Calculated properties

* Bi2O2(C4O4) (space group C2/m): rev-vdW-DF2 total magnetic moment per atom 0.00 Bohr magnetons per atom
* Cu2CoO3 (space group Pmmn): r2SCAN total magnetic moment per atom 0.00 Bohr magnetons per atom
* Ba2YInSe5 (space group Cmc2_1): HSE06 total magnetic moment per atom 0.00 Bohr magnetons per atom
* Ca3Pr2Pb4 (space group P2_1/c): r2SCAN (remark: 4f moments left out) total magnetic moment per atom 0.00 Bohr magnetons per atom
* Y2PdSe (space group Cmcm): r2SCAN+rVV10 total magnetic moment per atom 0.00 Bohr magnetons per atom
* Y2AsO (space group R-3m): r2SCAN total magnetic moment per atom 0.00 Bohr magnetons per atom
* Sr2BiScO6 (space group P2_1/c): r2SCAN+rVV10 total magnetic moment per atom 0.00 Bohr magnetons per atom
* NaMn2(PO4)(P2O7) (space group C2/c): r2SCAN total magnetic moment per atom 0.00 Bohr magnetons per atom
* Zr2ZnAl3 (space group R-3m): r2SCAN+rVV10 total magnetic moment per atom 0.00 Bohr magnetons per atom
* ScGaO3 (space group C2/m): r2SCANh total magnetic moment per atom 0.00 Bohr magnetons per atom
* Zn2OS (space group I-42d): r2SCAN total magnetic moment per atom 0.00 Bohr magnetons per atom
* Ba3Mn2RuO9 (space group Cm): r2SCAN+U total magnetic moment per atom 0.00 Bohr magnetons per atom
* Ag2BeSiTe4 (space group I-4): HSE06+D3 total magnetic moment per atom 0.00 Bohr magnetons per atom
* orthorhombic Sr2Si: HSE06 total magnetic moment per atom 0.00 Bohr magnetons per atom
* Na2Sc(CO3)(PO4) (space group P21/m): PBE0 total magnetic moment per atom 0.00 Bohr magnetons per atom
* BaMo4(PO4)6 (space group P1): r2SCAN+U total magnetic moment per atom 0.23 Bohr magnetons per atom
* SrGeTeO6 (space group P312): HSE06 total magnetic moment per atom 0.00 Bohr magnetons per atom
* Ta2Nb5W5 (space group C2/m): r2SCAN total magnetic moment per atom 0.00 Bohr magnetons per atom
* Sc2ZrN3 (space group C2/m): r2SCAN total magnetic moment per atom 0.00 Bohr magnetons per atom
* Hf3Cu4Ge2 (space group P-62m): r2SCAN total magnetic moment per atom 0.00 Bohr magnetons per atom
* Mg3ZnSe4 (space group P-43m): HSE06 total magnetic moment per atom 0.00 Bohr magnetons per atom
* Ba2PrSbO6 (space group R-3): r2SCANh (remark: 4f moments left out) total magnetic moment per atom 0.00 Bohr magnetons per atom
* SrSiO3 (space group Pm-3m): r2SCAN total magnetic moment per atom 0.00 Bohr magnetons per atom
* Pd2CuCd (space group P4/mmm): PBEsol total magnetic moment per atom 0.00 Bohr magnetons per atom
* wolframite-type MgWO4 (space group P2/c): r2SCAN+rVV10 total magnetic moment per atom 0.00 Bohr magnetons per atom
* Sc6ZnTe2 (space group P-62m): r2SCAN total magnetic moment per atom 0.00 Bohr magnetons per atom
* Hg4Te3S (space group P-4m2): r2SCAN+rVV10 total magnetic moment per atom 0.00 Bohr magnetons per atom
* Pd5Al3 (space group Pbam): r2SCAN total magnetic moment per atom 0.00 Bohr magnetons per atom
* STAS (Sr3Al3TaSi2O14): r2SCANh total magnetic moment per atom 0.00 Bohr magnetons per atom
* tetragonal SiS2 (space group I-42d): B3LYP total magnetic moment per atom 0.00 Bohr magnetons per atom
* HfSnO4 (space group I4_1/amd): r2SCAN total magnetic moment per atom 0.00 Bohr magnetons per atom
* NaBiSe2 (space group R-3m): r2SCAN+rVV10 total magnetic moment per atom 0.00 Bohr magnetons per atom